Computed values

Q: What does harmonic transition-state theory on r²SCAN+rVV10//rev-vdW-DF2 give for the elementary step MoCl5* → MoCl4* + Cl* on Si-covered Mo(110) with 10.7 preadsorbed Si atoms per nm² (1.12 nm² cell) (remark: the same calculation in rev-vdW-DF2 missed its lab check on clean surfaces' barriers; an adsorbed state may be short-lived; it may split as it lands; no saddle, as the path falls straight to the products; may be too fast, as any rise to the separated fragments isn't counted)?
A: The log10 of the forward rate constant in s⁻¹ (200 °C) is 9.1, the log10 of the forward rate constant in s⁻¹ (300 °C) is 9.6 and the log10 of the forward rate constant in s⁻¹ (400 °C) is 10.0.

Q: What does harmonic transition-state theory on optB88-vdW//rev-vdW-DF2 give for hfac* + NH3* → Hhfac* + NH2* on Ru(0001) (Hhfac: hexafluoroacetylacetone (enol), hfac: hexafluoroacetylacetonate) (remark: the same calculation in rev-vdW-DF2 missed its lab check on barriers; a lower minimum lies just before the saddle)?
A: The log10 of the forward rate constant in s⁻¹ (200 °C, per site at unit coverages) is 3.6, the log10 of the forward rate constant in s⁻¹ (300 °C, per site at unit coverages) is 5.0 and the log10 of the forward rate constant in s⁻¹ (400 °C, per site at unit coverages) is 6.0.

Task: estimate the harmonic transition-state theory on RPBE//rev-vdW-DF2 result for the reaction Rh(C2H4)2* → Rh(C2H4)* + C2H4* on Rh(111).
Answer: log10 of the forward rate constant in s⁻¹ (200 °C) 10.7, log10 of the forward rate constant in s⁻¹ (300 °C) 10.9, log10 of the forward rate constant in s⁻¹ (400 °C) 11.1 and log10 of the backward rate constant in s⁻¹ (300 °C, per site at unit coverages) 8.5

Q: What does harmonic transition-state theory on optB88-vdW//rev-vdW-DF2 give for the NH2NH* fragmentation step giving NH2* + NH* on an Ir(111) slab (remark: the same calculation in rev-vdW-DF2 missed its lab check on barriers)?
A: The log10 of the forward rate constant in s⁻¹ (200 °C) is 8.1, the log10 of the forward rate constant in s⁻¹ (300 °C) is 9.1, the log10 of the forward rate constant in s⁻¹ (400 °C) is 9.8 and the log10 of the backward rate constant in s⁻¹ (300 °C, per site at unit coverages) is -1.0.

Q: What does harmonic transition-state theory on r²SCAN+rVV10//rev-vdW-DF2 give for the reaction MoI4* + SiH3* → MoI3* + SiH3I* on Si-terminated tetragonal MoSi2(112) (remark: the same calculation in rev-vdW-DF2 missed its lab check on barriers; a lower path, on which other bonds change too, may exist; no saddle, as the path falls straight to the products; further bonds break past the saddle)?
A: The log10 of the forward rate constant in s⁻¹ (200 °C, per site at unit coverages) is 6.6, the log10 of the forward rate constant in s⁻¹ (300 °C, per site at unit coverages) is 7.3, the log10 of the forward rate constant in s⁻¹ (400 °C, per site at unit coverages) is 7.8 and the log10 of the backward rate constant in s⁻¹ (300 °C, per site at unit coverages) is 2.2.